We ran HSE on the vacancy-magnesium pair (Va_N–Mg_Si) in beta-Si3N4 (charge -2, spin 1/2, on the N site with 3 Si at a mean 1.73 Å, about Cs symmetry, nucleus: Si with 3 N at 1.78 Å, with the most spin) (remark: the isotropic part lacks core polarization) and found that its principal ²⁹Si hyperfine value (smallest in size) is -810 MHz, its principal ²⁹Si hyperfine value (middle in size) is -811 MHz and its principal ²⁹Si hyperfine value (largest in size) is -910 MHz.
We ran HSE on Au on Si's site next to interstitial C in diamond cubic Si in Fd-3m (charge -2, spin 1/2, about Cs symmetry, nucleus: Si with 1 C at 1.82 Å, 3 Si at 2.34 to 2.49 Å and 1 Au at 2.52 Å, 1.82 Å from the atom with the most spin) (remark: the isotropic part lacks core polarization) and found that its principal ²⁹Si hyperfine value (smallest in size) is 27.9 MHz, its principal ²⁹Si hyperfine value (middle in size) is 29.8 MHz and its principal ²⁹Si hyperfine value (largest in size) is 30.9 MHz.
When aluminum on the silicon site in 4H-SiC in No. 186 (4H polytype, charge 0, spin 1/2, on the hexagonal site of Si, about C1 symmetry, nucleus: Si with 4 C at 1.86 to 1.90 Å, 1.86 Å from the atom with the most spin) is calculated with HSE (remark: the cell is far too small for this state; sensitive to the k-mesh; rough, as it's sensitive to the k-mesh; the isotropic part lacks core polarization), the principal ²⁹Si hyperfine value (smallest in size) is 12.0 MHz, the principal ²⁹Si hyperfine value (middle in size) is 16.5 MHz and the principal ²⁹Si hyperfine value (largest in size) is 17.1 MHz.
We ran HSE on the vacancy-arsenic pair (Va_Si–As_Si) in α-quartz SiO2 in No. 154 (charge 0, spin 1/2, about C1 symmetry, nucleus: Si with 4 O at 1.60 to 1.62 Å, 3.6 Å from the atom with the most spin) (remark: the isotropic part lacks core polarization) and found that its principal ²⁹Si hyperfine value (smallest in size) is 0.11 MHz, its principal ²⁹Si hyperfine value (middle in size) is 0.15 MHz and its principal ²⁹Si hyperfine value (largest in size) is -0.75 MHz.
When the vacancy-phosphorus pair (Va_Si–P_Ge) in zinc-blende SiGe (an ordered alloy, charge -1, spin 1, about C3v symmetry, nucleus: Si with 4 Ge at 2.40 to 2.43 Å, 2.43 Å from the atom with the most spin, mean of 6 alike) is calculated with HSE (remark: the ground state is unsure; the isotropic part lacks core polarization), the principal ²⁹Si hyperfine value (smallest in size) is -13.0 MHz, the principal ²⁹Si hyperfine value (middle in size) is -14.0 MHz and the principal ²⁹Si hyperfine value (largest in size) is -23.2 MHz.
We ran HSE on the hydrogen-hydrogen pair (H_i–H_i) in zircon-type HfSiO4 (charge -1, spin 1/2, about C2 symmetry, nucleus: Si with 2 H at 1.58 Å and 4 O at 1.70 to 1.74 Å, 1.58 Å from the atom with the most spin) (remark: this charge is never the stable one; the isotropic part lacks core polarization) and found that its principal ²⁹Si hyperfine value (smallest in size) is 3.80 MHz, its principal ²⁹Si hyperfine value (middle in size) is 44.0 MHz and its principal ²⁹Si hyperfine value (largest in size) is 44.7 MHz.
We ran HSE on the vacancy-carbon pair (Va_N–C_N) in sinoite (Si2N2O) (charge -1, spin 1/2, about C1 symmetry, nucleus: Si with 1 O at 1.66 Å, 1 N at 1.75 Å and 1 C at 1.76 Å, 2.99 Å from the atom with the most spin) (remark: the isotropic part lacks core polarization) and found that its principal ²⁹Si hyperfine value (smallest in size) is -240 MHz, its principal ²⁹Si hyperfine value (middle in size) is -244 MHz and its principal ²⁹Si hyperfine value (largest in size) is -293 MHz.